crystal	symmetry	system	functional	remark	result	lab value
SrNd2ZnO5	P4/ncc, No. 130	without spin polarization	DFT-r2SCAN	-	V/N 14.3 Å^3/atom	-
Ca2MgZnAs2Cl2	P21/m, No. 11	-	DFT-HSE06	-	calculated E_g^dir 1.97 eV; theoretical density 3.08 g/cm³; energy above the convex hull of competing phases 18 meV atom⁻¹	-
(30-2) TaOI2Br surface	C2/m, No. 12	-	r²SCAN+rVV10	-	specific surface energy 0.14 J/m²	-
WAl2As4	Pmn21	-	r²SCAN+rVV10	-	calculated E_g^dir 0.37 eV	-
Ni2Cu3Au4	I4/mmm, No. 139	double counting: fixed, bands: pbesol, kelvin: 600	PBEsol+DMFT at 600 K with a fixed double counting	-	share of the density of states projected onto magnetic ions at the poorer gap edge in dynamical mean-field theory (0 if there is no gap or a wide band sets it) 0.00 %	-
chabazite-type aluminum orthophosphate	-	-	DFT-r2SCAN	-	incompressibility 51 GPa	AlPO4 (berlinite, P3121): bulk modulus 29.3 GPa (298 K, adiabatic, constant electric field)
MnGeO4	P2/c, No. 13	-	DFT-r2SCAN	-	net magnetic moment μ 0.00 μB per atom	-
tricopper silicide	Pmmn, No. 59	without spin polarization	DFT-r2SCAN	-	theoretical density 7.80 g/cm³; cohesive energy per atom 4.15 eV/atom; D(E_F) 0.244 per eV per atom	-
Pa2CrSi2	C2/c, No. 15	-	DFT-r2SCAN	-	maximum local moment m_max 2.82 μ_B; μ_0M_s 0.00 T; abs(P(E_F)) 0.00 %; min(E_non-FM) − E_FM -40 meV per magnetic atom	-
Ra2BaIrO6	P-1	-	DFT-HSE06	-	calculated bandgap 1.91 eV	-
Li3Fe2O5	Cc, No. 9	-	r²SCAN+U	-	maximum local moment m_max 3.90 μ_B; μ_0M_s 0.00 T; min(E_non-FM) − E_FM -42 meV per magnetic atom	-
Sb2PoTe2	R-3m, No. 166	-	r²SCAN+rVV10	-	theoretical density 7.01 g/cm³; energy above the convex hull of competing phases 15 meV atom⁻¹; cohesive energy per atom 2.69 eV/atom; D(E_F) 0.00 per eV per atom	-
MgMo2Se7	P-3m1, No. 164	-	r²SCAN+rVV10	the magnetic order is undecided	net magnetic moment μ 0.04 μB per atom	-
MnSi2B2O8	Pnma	-	r²SCAN+U	-	incompressibility 104 GPa	-
(10-14) Pb2PoS surface	R-3m, No. 166	-	r²SCAN+rVV10	-	ionization potential (IP) 4.59 eV	-
LiCuTe	P63mc	(21-30) surface	r²SCAN+rVV10	-	specific surface energy 0.63 J/m²	-
FeIr2Cu	R-3m, No. 166	-	DFT-r2SCAN	-	theoretical density 15.79 g/cm³; energy above the convex hull of competing phases 76 meV atom⁻¹; cohesive energy per atom 5.73 eV/atom; D(E_F) 0.83 per eV per atom	-
K2ZrCl3F3	P-3	-	DFT-HSE06	-	calculated E_g^dir 6.08 eV; calculated E_g^SOC 6.03 eV	-
GaGeAs2	Cm, No. 8	-	DFT-r2SCAN	-	incompressibility 47 GPa	-
Mn2HTeBr	I4mm, No. 107	-	r²SCAN+rVV10	-	E_form -0.48 eV/atom	-
Cs8CrO5(N3)3F	P1	-	r²SCAN+rVV10	-	theoretical density 4.03 g/cm³; energy above the convex hull of competing phases 29 meV atom⁻¹; cohesive energy per atom 3.99 eV/atom	-
(01-13) SnAt2 surface	P-3m1, No. 164	-	DFT-r2SCAN	-	specific surface energy 0.09 J/m²	-
NiScAlS4	P2/c, No. 13	-	r²SCAN+rVV10	-	net magnetic moment μ 0.00 μB per atom	-
zinc-blende AlP	F-43m	-	DFT-PBEsol	-	theoretical density 2.35 g/cm³	density 2.38 g/cm³ (298 K)
Pt8ReO4(PO4)(SO4)6	P2, No. 3	-	GW (G0W0 from HSE06)	-	calculated bandgap 2.79 eV	-
FeCoP	P-62m	-	DFT-r2SCAN	-	shear modulus μ 109 GPa; Young's modulus (Y) 278 GPa	-
Ge2WSe7	Pc, No. 7	-	DFT-r2SCAN	-	E_form -0.34 eV/atom	-
Lu2NiO4	P21, No. 4	-	r²SCAN+U	-	E_form -3.09 eV/atom	-
ZnHfO3	P21, No. 4	-	DFT-r2SCAN	-	E_form -2.87 eV/atom	-
Cu2InGaS4	I-42m, No. 121	-	DFT-r2SCAN	-	E_form -0.67 eV/atom	-
Pd3Ge2O5	Cmmm, No. 65	-	DFT-r2SCAN	-	calculated bandgap 0.00 eV	-
Mg2HfAs	Cmcm	-	r²SCAN+rVV10	-	E_form -0.35 eV/atom	-